DFT results

Task: estimate the r²SCAN result for a (1 1 0) slab of Hf2VZn [P4/mmm, tetragonal] (6.9 Å thick) (remark: doubtful).
Answer: vacuum work function 4.14 eV

Task: estimate the MVS result for a (1 0 0) slab of BaMg2Si2 [I4/mmm, tetragonal] (13.8 Å thick).
Answer: vacuum work function 3.11 eV

Task: estimate the v2-sregTM result for a (1 0 0) slab of Pd5In2Ge [Pbam, orthorhombic] (8.4 Å thick).
Answer: vacuum work function 4.52 eV

Q: What does WC give for a (1 1 0) slab of Mg2RhAu [P4/mmm, tetragonal] (9.1 Å thick) (remark: doubtful)?
A: The vacuum work function is 4.13 eV.